1. m-HfO2, hafnium-site vacancy (V(Hf)), charge -1, spin 1/2, about C1 symmetry, nucleus: Hf with 7 O at 1.91 to 2.73 Å, 2.73 Å from the atom with the most spin: HSE06 hybrid DFT (remark: the state is in doubt; the isotropic part lacks core polarization) A_iso(¹⁷⁷Hf) -4.08 MHz, dipolar ¹⁷⁷Hf hyperfine coupling constant T (A∥ = a_iso + 2T) -0.19 MHz
2. ordered Hf0.5Zr0.5O2 [Pc], oxygen-site vacancy complexed with a substitutional aluminum impurity at the zirconium site (V(O)–Al(Zr)), polar orthorhombic phase, Hf and Zr in alternate (001) planes, charge +2, spin 1/2, on the O site with 2 Hf and 2 Zr at a mean 2.19 Å, about C1 symmetry, nucleus: Hf with 6 O at 2.00 to 2.21 Å, 3.26 Å from the atom with the most spin: PBEsol on HSE06 geometries (remark: the isotropic part lacks core polarization) A_iso(¹⁷⁷Hf) -3.41 MHz, dipolar ¹⁷⁷Hf hyperfine coupling constant T (A∥ = a_iso + 2T) -0.11 MHz